{"compound": "CsCaPmCl₆", "space_group": "#163", "method": "HSE06", "remark": "4f levels left out", "calculated band gap [eV]": 6.74}
{"compound": "Ti₂RhIr", "space_group": "#65", "method": "r²SCAN", "absorption of a small sphere in water (400 to 700 nm) [μm²/μm³]": 9.7, "absorption of a small sphere in water (700 to 1350 nm) [μm²/μm³]": 4.9}
{"compound": "ZnAu₂(SO₄)₄", "space_group": "#43", "method": "r²SCAN", "energy above hull [meV/atom]": 0.0, "cohesive energy [eV/atom]": 3.97, "density [g/cm³]": 4.45, "formation energy with spin-orbit coupling [eV/atom]": -1.128}
{"compound": "Sc₄AgAl₃", "space_group": "#139", "method": "r²SCAN", "absorption of a small sphere in water (400 to 700 nm) [μm²/μm³]": 17, "absorption of a small sphere in water (700 to 1350 nm) [μm²/μm³]": 3.9}
{"compound": "CaU(PO4)2", "space_group": "Pnma", "method": "r2SCAN+U", "elastic constant (C44) [GPa]": 58.4, "elastic constant (C55) [GPa]": 53.3, "elastic constant (C66) [GPa]": 13.4}
{"compound": "Y₃Pd₃Ga₈", "space_group": "#71", "method": "r²SCAN", "mean Bader charge (Y) [e]": 1.68, "mean Bader charge (Pd) [e]": -0.84, "mean Bader charge (Ga) [e]": -0.31}
{"compound": "YHfCu2Sn2", "space_group": "P-3m1", "method": "r²SCAN", "states at the Fermi level per eV per atom of its element (Y 4d)": 0.47, "states at the Fermi level per eV per atom of its element (Hf 5d)": 0.85, "states at the Fermi level per eV per atom of its element (Cu 3d)": 0.068, "states at the Fermi level per eV per atom of its element (Sn 5s)": 0.005, "states at the Fermi level per eV per atom of its element (Sn 5p)": 0.15}
{"compound": "Ba₃Mn₂O₆", "space_group": "#139", "method": "r2SCAN+U", "field gradient Vzz (Mn) [×10²¹ V/m²]": -3.31, "field gradient's asymmetry (Mn)": 0.00, "quadrupole coupling size (Mn) [MHz]": 26.4, "highest NQR line (Mn) [MHz]": 7.92}
{"compound": "La₂NiIrB₂N₂", "space_group": "#115", "method": "r²SCAN", "absorption of a small sphere in water (400 to 700 nm) [μm²/μm³]": 18, "absorption of a small sphere in water (700 to 1350 nm) [μm²/μm³]": 11}
{"compound": "C₁₈H₃₄MnN₄O₁₄", "space_group": "#2", "method": "r2SCAN+rVV10", "mean Bader basin volume (N) [Å³]": 15.4, "mean Bader basin volume (H) [Å³]": 4.1, "mean Bader basin volume (Mn) [Å³]": 9.9, "mean Bader basin volume (C) [Å³]": 8.8, "mean Bader basin volume (O) [Å³]": 17.4}
{"compound": "Y₉Pt₁₃", "space_group": "#12", "method": "r²SCAN", "electrons per atom (filled shells, Y 4d)": 2.0, "band centre from the Fermi level (filled shells, Y 4d) [eV]": -3.13, "electrons per atom (filled shells, Pt 5d)": 9.0, "band centre from the Fermi level (filled shells, Pt 5d) [eV]": -3.28}
{"compound": "HfTi₄Bi₄", "space_group": "#87", "method": "r²SCAN", "log moment slope with log volume": 0.82, "hydrostatic bulk modulus [GPa]": 54.3}
{"compound": "Ca4Au5Ga3", "space_group": "Cm", "method": "r²SCAN", "shear modulus [GPa]": 26.6, "Young's modulus [GPa]": 71.0, "Poisson ratio": 0.33, "density [g/cm³]": 8.66, "hydrostatic bulk modulus [GPa]": 68.6, "universal anisotropy index": 0.23}
{"compound": "TiMnGe", "space_group": "P-62m", "method": "r²SCAN", "field gradient Vzz (Ti) [×10²¹ V/m²]": -1.37, "field gradient's asymmetry (Ti)": 0.97, "quadrupole coupling size (Ti) [MHz]": 8.21, "highest NQR line (Ti) [MHz]": 1.58, "field gradient Vzz (Mn) [×10²¹ V/m²]": 1.21, "field gradient's asymmetry (Mn)": 0.34}
{"compound": "Sr3CaN2I2", "space_group": "Cm", "method": "r2SCAN+rVV10", "electron density of states mass [m_e]": 1.2, "effective density of conduction states at 300 K [per cm³]": 3.5e+19, "distance to the next conduction band [eV]": 0.28, "hole mass [m_e]": 18, "hole density of states mass [m_e]": 21, "effective density of valence states at 300 K [per cm³]": 2.4e+21}
{"compound": "ThNi", "space_group": "#62", "method": "r²SCAN", "nearest neighbours (Ni–Ni) [Å]": 2.71, "nearest neighbours (Th–Ni) [Å]": 2.88}
{"compound": "SrZn₂F₆", "space_group": "#12", "method": "r²SCAN", "shear modulus [GPa]": 23.3, "Young's modulus [GPa]": 62.3, "Poisson ratio": 0.34, "density [g/cm³]": 4.19, "hydrostatic bulk modulus [GPa]": 63.4, "universal anisotropy index": 1.7}
{"compound": "Ca₂Ni₂Zn₃", "space_group": "#12", "method": "r²SCAN", "field gradient Vzz (Ca) [×10²¹ V/m²]": -3.15, "field gradient's asymmetry (Ca)": 0.49, "quadrupole coupling size (Ca) [MHz]": 3.11, "highest NQR line (Ca) [MHz]": 0.650, "field gradient Vzz (Ni) [×10²¹ V/m²]": 4.09, "field gradient's asymmetry (Ni)": 0.67}
{"compound": "C₃₀H₈F₁₀N₄", "space_group": "#2", "method": "r2SCAN+rVV10", "volume [Å³/atom]": 10.2}
{"compound": "FeI₃Cl₄", "space_group": "#44", "method": "r2SCAN+U+rVV10", "electrons per atom (filled shells, Fe 3d)": 5.8, "band centre from the valence band top (filled shells, Fe 3d) [eV]": -5.92, "electrons per atom (filled shells, I 5p)": 4.8, "band centre from the valence band top (filled shells, I 5p) [eV]": -2.09, "electrons per atom (filled shells, Cl 3p)": 5.5, "band centre from the valence band top (filled shells, Cl 3p) [eV]": -2.21}
{"compound": "SrLuSi₄N₇", "space_group": "#186", "method": "r²SCAN", "electrons per atom (filled shells, N 2p)": 4.5, "band centre from the valence band top (filled shells, N 2p) [eV]": -3.43}
{"compound": "Pt₆Zn₃Ga", "space_group": "#11", "method": "r²SCAN", "states at Fermi level with spin-orbit coupling [per eV per atom]": 0.36}
{"compound": "La4Ga3", "space_group": "R-3m", "method": "r²SCAN", "nearest neighbours (La–Ga) [Å]": 3.13}
{"compound": "MgIrPdSn", "space_group": "#216", "method": "r²SCAN", "volume [Å³/atom]": 16.2}